Simulation summary

Cd4SSeTe2 (010) (Cm), 11.0-Å-thick slab by PBE (remark: doubtful: it includes the strain energy of another functional's geometry) => specific surface energy 0.19 J/m²
tetragonal zircon BiVO4 (110), 10.3-Å-thick slab by r2SCAN => average nearest-neighbor distance 1.806 Å, slab thickness between the outermost nuclei 9.633 Å, shortest interatomic contact 1.661 Å
ZrTiSi2 (Pmc21), In-on-Si substitution (In_Si) (next to 2 Si, 3 Ti and 4 Zr), 1-in-16 replacement by r2SCAN => substitution energy E_sub 2.08 eV
MnPd2Li (110) (Fm-3m), 8.5-Å-thick slab by PBEsol => workfunction 4.18 eV
SnBiInTe4 (R3m), two-dimensional structure, 2-layer by rev-vdW-DF2 => cleavage energy Ecl 0.35 J/m²
LiC6 (P6/mmm), Mg substituting for Li, under -3% of biaxial strain in the (0001) plane, 1 in 6 by PBE (remark: doubtful: it includes the strain energy of another functional's geometry) => substitution energy E_sub 2.34 eV
InScN2 (Cm), neutral N vacancy (site 3 of 6), 36-atom cell by PBEsol => total spin moment per cell 1 μ_B, maximum local spin moment 0.061 μ_B
Li2AuGa (110) (F-43m), 4.4-Å-thick slab by WC (remark: doubtful: it includes the strain energy of another functional's geometry) => specific surface energy 0.92 J/m²
YPbPS (P4/mmm) by PBEsol => computed band gap 0.00 eV
Sn2S3Se (Pmn21), two-dimensional structure, number of layers: 1 by PBE+D3(BJ) (remark: doubtful) => valence band maximum below the vacuum level 6.21 eV
BNbO4 (I41/amd), (110) surface, 8.9 Å film by PBEsol => valence band maximum below the vacuum level 7.88 eV
InN, slab model of the (11-20) surface, roughly 7 angstroms thick by r2SCAN => valence band maximum below the vacuum level 5.53 eV